compound	system	functional	remark	ΔEB(O 1s, initial state) with respect to the pristine-film O average [eV]	O 1s binding energy shift without final-state effects, relative to the same atom in the absence of the defect [eV]
melt-quenched amorphous InGaZnO4 (quench rate 270 K/ps)	O atom (bonded to 3 Ga; to 1 In and 2 Ga without the defect; 3.38 Å from the defect) at interstitial H (charge -1; as a hydroxyl; nearest metals Ga at 2.2 Å, Ga at 2.3 Å, Ga at 2.6 Å, Zn at 2.7 Å and Ga at 2.8 Å)	DFT-r2SCAN	not checked against measurements; a learned potential made the glass; metals trap two of the electrons, and in HSE06 such forms are almost never as stable as charge +1; includes a lasting rearrangement of the glass; without the cell's charged background, about 0.2 eV higher per unit of positive charge; with the core hole its sign may differ	-0.20	-0.49